DFT (PBE) run on MgZnSi2O6 in R3 finished: formation enthalpy = -2.37 eV/atom
DFT (PBEsol) run on villiaumite (NaF), substitutional Li on the Na site, 1/16 substitution finished: substitutional energy = -0.18 eV
DFT (PBEsol) run on GaBi, (110)-oriented slab, t ≈ 13 Å, outermost Bi atoms replaced with P finished: computed bandgap = 0.00 eV
DFT (LDA) run on Sb₂O₂BrI in P4mm, 2D sheet, 1-layer-thick film finished: electron effective mass = 0.22 mₑ
DFT (PBEsol) run on PtAu in P4/mmm, In substituting for Au (next to 8 Au and 4 Pt), 1 in 12 (remark: doubtful) finished: density of electronic states g(E) within roughly 0.4 eV on either side of the Fermi level = 0.844 states/eV per atom
revPBE run on Ge₂SiN₄ in R3m finished: computed widest band gap in the vicinity of the Fermi level = 1.992 eV, computed energy gap between occupied and unoccupied states = 1.992 eV
DFT (PBEsol) run on BeGeAs₂(112̄0) surface in R3m, slab thickness = 7.6 Å finished: E_surf = 0.84 J/m^2
HSE06@PBE run on θ-Al₂O₃(1 0 0) surface in C2/m, slab thickness = 5.8 Å finished: computed bandgap = 5.98 eV [experiment: bulk Al2O3 (θ, C2/m): band gap = 7.4 eV]
WC run on GaAlNP(0 1 0) surface in Cm, slab thickness = 3.5 Å finished: electron affinity (EA) = 2.79 eV
DFT (PBE) run on ordered Zr₀.₅Ti₀.₅O₂(1 0 0) surface in C2/m, slab thickness = 5.2 Å finished: ionization energy = 6.12 eV
DFT (PBEsol) run on B1 InN(1 1 0) surface, slab thickness = 8.2 Å finished: mean NN distance = 2.257 Å, z_max − z_min of the slab's atomic positions = 6.503 Å, shortest interatomic distance = 2.203 Å
HSEsol run on Mg₄CdCuO₆ in P2/m finished: computed energy gap between occupied and unoccupied states = 2.982 eV, maximum site-projected spin moment = 0.698 μB
HSE06@PBE run on Si₃Ge₂Sn(0 1 0) surface in Imm2, 4.0 Å thick hydrogen-passivated film finished: computed bandgap = 2.25 eV
DFT (LDA) run on AlB₄N₄P in R3m finished: density of electronic states g(E) within roughly 0.4 eV on either side of the Fermi level = 0.033 states/eV per atom
PET-MAD-S 1.6 (machine-learned potential) run on ordered Sn₀.₅Ge₀.₅O in P4/nmm, neutral vacancy on the Sn sublattice, 32-atom cell, chemical potentials of the pure elements (remark: doubtful: it includes the strain energy of another functional's geometry) finished: formation enthalpy = 2.73 eV
DFT (PBEsol) run on Mg₂ZrO₄ in Imma, substitutional Ti on the Zr site, 1/4 substitution finished: substitutional energy = 0.67 eV